With r2SCAN meta-GGA, we obtain for an O atom (bonded to 3 Ga; 2.98 Å from the defect) at interstitial H (charge -1; as H on metal; nearest metals Ga at 1.6 Å, Ga at 2.0 Å, Ga at 2.5 Å, Ga at 3.1 Å and Zn at 3.4 Å) in amorphous Ga-Zn oxide (Ga:Zn = 2:1) (remark: not checked against measurements; a learned potential made the glass; usually not the lowest form at this charge; without the cell's charged background, about 0.2 eV higher per unit of positive charge; with the core hole its sign may differ) an initial-state O 1s core-level binding energy shift relative to the O average in the defect-free film of 0.82 eV and an O 1s binding energy shift without final-state effects, relative to the same atom in the absence of the defect of 0.00 eV. Calculations on a complex of Mn at the Ga position and S at the N position in GaN (charge +1, spin 2, about Cs symmetry, nucleus: S with 3 Ga at 2.24 to 2.26 Å and 1 Mn at 2.34 Å, part of the defect, 2.34 Å from the atom with the most spin) with HSE06 hybrid DFT (remark: the isotropic part lacks core polarization) yield a ³³S HFC tensor principal component (smallest in magnitude) of 10.6 MHz, a principal component of A(³³S) with the second-largest magnitude of 11.0 MHz and a largest-magnitude principal component of A(³³S) of 14.3 MHz. With r2SCAN meta-GGA, we obtain for Inᵢ diffusion in WC (P-6m2, hexagonal) a Bader charge on In in the most stable configuration of 0.10 e, a m_In, lowest-energy state of 0 μB, a ground-state relaxation volume of 22.0 Å3, a shortest In–C interatomic distance in the most stable configuration of 2.07 Å and a shortest In–W interatomic distance in the most stable configuration of 2.34 Å. Calculations on Sb on N's site in wurtzite AlN (P63mc) (charge +2, spin 1, about Cs symmetry, nucleus: N with 4 Al at 1.87 to 1.90 Å, 3.04 Å from the atom with the most spin) with HSE06 hybrid DFT yield a nitrogen-14 hyperfine interaction tensor eigenvalue closest to zero of 2.87 MHz, an intermediate-magnitude principal value of the ¹⁴N hyperfine tensor of 2.94 MHz, a largest-magnitude principal value of the ¹⁴N hyperfine tensor of 8.23 MHz and a core polarisation term of the ¹⁴N isotropic HFCC of -1.68 MHz. Calculations on a Ga atom (bonded to 4 O; 3.20 Å from the defect) at an O vacancy holding one H (charge -1; as H on metal; the missing O was bonded to 2 In and 1 Ga; nearest metals In at 1.8 Å, In at 1.8 Å, Ga at 2.1 Å, In at 3.1 Å and Ga at 3.2 Å) in amorphous In-Ga-Zn-O (In:Ga:Zn = 4:2:3) with HSE06 on r2SCAN geometries (remark: such values missed their lab check; a learned potential made the glass; it may ionize in a larger cell; metals trap two of the electrons, and in HSE06 such forms are almost never as stable as charge +1) yield a C_Q (e²qQ/h) of ⁷¹Ga of 16.7 MHz. With DD-PBE0 on HSE06 geometries, we obtain for a complex of N at the O position and Zn at the Sn position in cassiterite (SnO₂) (charge +2, spin 1/2, about C1 symmetry, nucleus: Sn with 6 O at 2.03 to 2.21 Å, 3.06 Å from the atom with the most spin) a Voronoi spin population of the atom of 0.009 electrons. With HSE06 on r2SCAN geometries, we obtain for an In atom (bonded to 5 O; 3.68 Å from the defect) at interstitial H (charge +1; as a hydroxyl; nearest metals In at 2.6 Å, Zn at 2.6 Å, In at 2.6 Å, In at 2.7 Å and In at 3.2 Å) in amorphous oxide of In and Zn in the atomic ratio 1:1 (remark: such values missed their lab check, which had only other elements; a learned potential made the glass) a ¹¹⁵In quadrupolar coupling constant C_Q of 302 MHz. With PBEsol on HSE06 geometries, we obtain for a complex of La at the Hf position and Ti at the Hf position in zircon-type HfSiO₄ (charge +1, spin 1, about C1 symmetry, nucleus: Hf with 8 O at 2.04 to 2.29 Å, 8.56 Å from the atom with the most spin) a Voronoi spin population of the atom of -0.008 electrons.